cobalt platinum nickel silicide CoPtNiSi6 in P3m1, trigonal by PBEsol → density of states within about 0.2 eV of the Fermi level 0.189 states/eV per atom
C6H9N3S2 in P21, monoclinic, (001)-plane biaxial strain: -1.5% by HSE06+D3(BJ) (remark: doubtful: the cell isn't fully relaxed) → mean electron mass 1.64 electron masses
lead copper platinum oxide PbCuPt2O6 in Cmmm, orthorhombic by PBEsol → volume 12.1 Å³ per atom
francium potassium silver antimonide FrK2Ag3Sb2 in R-3m, rhombohedral, lattice parameters set to FrRb2Ag3Sb2 values by HSE06 → calculated band gap 1.72 eV